DFT results

| Compound | Space group | Functional | Formation enthalpy [eV/atom] |
|---|---|---|---|
| CaCu3Ga2Ru2O12 | No. 12 | r2SCAN | -1.5 |
| RuAl2 | No. 139 | r2SCAN | -0.7 |
| ZrTi2Ni2Pd2As4 | Pm | r2SCAN | -0.8 |
| TaV6Al | No. 38 | r2SCAN | -0.1 |
| Ag14AlSn | No. 38 | r2SCAN | 0.0 |
| ScPd2Al4 | No. 62 | r2SCAN | -0.7 |
| KOsCl6 | No. 148 | r2SCAN+rVV10 | -1.1 |
| CaMg4Rh | Pmma | r2SCAN | -0.3 |